DFT results

reaction Ru(acac)2(CO)2* → Ru(acac)2(CO)* + CO* on Ru(0001) precovered with 3.8 NH per nm², 1.59 nm² cell, acac: acetylacetonate / harmonic transition-state theory on RPBE//rev-vdW-DF2 (remark: any barrier to entering the layer is left out; may be too fast, as any rise to the separated fragments isn't counted) / log10 of the reactive uptake coefficient at 300 °C, excluding site blocking by the layer -20.2
SiH(CH3)3* dissociation into SiH(CH3)2* and CH3* on F-precovered Mo(110) (10.7 F/nm²), 1.12 nm² surface supercell / harmonic transition-state theory on RPBE//rev-vdW-DF2 (remark: the layer has a lower arrangement that the search missed; the layer rearranges into a higher form than its reference, and a lower one may exist; only an estimate, as no saddle converged; may be too fast, as any rise to the separated fragments isn't counted) / log10 of the reactive uptake coefficient at 300 °C, excluding site blocking by the layer -20.1
CH3CH2I* → C2H5* + I* on Rh(111) already carrying 3.0 × 10¹⁴ PF3/cm², 1.01 nm² surface supercell / harmonic transition-state theory on optB88-vdW//rev-vdW-DF2 (remark: the same calculation in rev-vdW-DF2 missed its lab check on clean surfaces' barriers; any barrier to entering the layer is left out) / log10 of the reactive uptake coefficient at 300 °C, excluding site blocking by the layer 0.0
CH3CH(CH3)OH* → CH3C(CH3)OH* + H* on Ir(111) already carrying 7.8 × 10¹⁴ CO/cm², 1.03 nm² surface supercell / harmonic transition-state theory on optB88-vdW//rev-vdW-DF2 (remark: the same calculation in rev-vdW-DF2 missed its lab check on clean surfaces' barriers; the barrier may be too high, as the path starts above the reactants' lowest state; the layer rearranges into a higher form than its reference, and a lower one may exist; the barrier may be too low, as DFT didn't follow the whole path; any barrier to entering the layer is left out; may be too fast, as any rise to the separated fragments isn't counted) / log10 of the reactive uptake coefficient at 300 °C, excluding site blocking by the layer -4.8